## (100) surface of Si0.5Ge0.5 with each dimer capped by OH at silicon and H at germanium, the groups alternating sides along the row, surface Ge atom (bonded to H, 2 Ge and Si; 1.5 Å below the surface's top heavy atom)
PBEsol ΔSCF on r2SCAN+rVV10 geometries results
remark: one random arrangement of the alloy; a 3p hole stands in for the 3d one
germanium 3d5/2 ionisation energy referred to the vacuum level and calibrated against one measured line: 33.52 eV
XPS chemical shift of Ge 3d5/2 from the substrate component: 0.15 eV

## unpassivated germanium (100) in the p(2×2) tilted-dimer structure, surface Ge atom (bonded to 3 Ge, and to Zn of the adsorbate; 0.4 Å below the adsorbate-free surface's top heavy atom) beside reacted ZnEt2 (split into C2H5Zn (on Ge) and C2H5 (on Ge)), coverage 0.78 per nm²
PBEsol ΔSCF on r2SCAN+rVV10 geometries results
remark: its lab check passed, but had no case like this; a 3p hole stands in for the 3d one; other products may be lower
Ge 3d5/2 core-level binding energy (CLBE, from the surface's pre-adsorption vacuum level, aligned to one measured peak): 33.50 eV
XPS chemical shift of Ge 3d5/2 from the substrate component: -0.32 eV